DFT results

| formula | space group | case | theory | result |
|---|---|---|---|---|
| GaMnRh₂ | Fm-3m | - | GGA-PBEsol | N(E) within ~0.4 eV of EF 0.602 states/eV per atom; near-EF spin polarization 78.92 %; max. atomic spin moment ms 3.405 μB |
| Ti2C | I41/amd | Fe substituting for Ti, 1 in 16 | GGA-PBEsol | N(E) within ~0.4 eV of EF 0.670 states/eV per atom; near-EF spin polarization 3.37 %; total magnetic moment per cell 2.114 μB; max. atomic spin moment ms 1.280 μB |